Calculated properties

ordered In$_{0.5}$Al$_{0.5}$Se (P-1), (100) facet, 14.8 Å thick by DFT (PBEsol) -> surface energy σ 0.48 J/m²
BiSbAs$_2$ (Pm), arsenic-site silicon (next to 2 Bi and 4 Sb), substitution level 1/16 by r2SCAN+SOC (remark: doubtful: it includes the strain energy of another functional's geometry) -> energy of substitution 0.83 eV